First-principles data

Crystal	Space group	Method	Result
CuInAl3GaO8	R3m	MACE-MPA-0 (machine-learned potential)	formation energy -2.34 eV atom⁻¹
Ba2N	P4/nmm	DFT (r2SCAN)	frequency of the lowest Γ-point optical mode (negative values denote imaginary frequencies) 23.20 cm-1